Computed values

| compound | case | functional | remark | result |
|---|---|---|---|---|
| polar orthorhombic (Pca21) ZrO2 with Ce on 6.25% of the cation sites | (001) film at +2% biaxial strain, one quasi-random Zr30Ce2O64 cell, uniform polarization reversal through the tetragonal structure | r²SCAN+rVV10 | not checked against measurements; the tetragonal structure is no minimum here, so the path may pass by others | barrier height for polarization switching 33.5 meV per formula unit; energy of the switched state referenced to the as-built state, dopants staying on the same sites 2.7 meV per formula unit; spontaneous polarisation along c, taken as half the switched charge 43.0 μC/cm² |
| polar orthorhombic ZrO2 (space group 29) with cation-site Sc at 12.5% and compensating O vacancies on 3.12% of the O sublattice | uniform cation-plane-crossing switching path through Pbcm (oxygen crosses), (001) film, ε_biax = +2%, one quasirandom Zr28Sc4O62 cell | HSE06 on r²SCAN+rVV10 geometries | not checked against measurements; the polar phase is strongly distorted | barrier height for polarization switching 198.4 meV per formula unit |